Simulation summary

triclinic C30H28N2NiS4 [P-1] by r2SCAN+rVV10 -> stiffness coefficient c11 17.6 GPa, stiffness coefficient c12 9.9 GPa, stiffness coefficient c13 8.8 GPa, stiffness coefficient c22 17.9 GPa, stiffness coefficient c23 12.2 GPa, stiffness coefficient c33 17.4 GPa
C18H32O22Y2 [P-1] by r2SCAN+rVV10 -> stiffness coefficient c24 -2.7 GPa, stiffness coefficient c25 -3.1 GPa, stiffness coefficient c26 -15.7 GPa, stiffness coefficient c34 7.0 GPa, stiffness coefficient c35 -5.7 GPa, stiffness coefficient c36 -11.4 GPa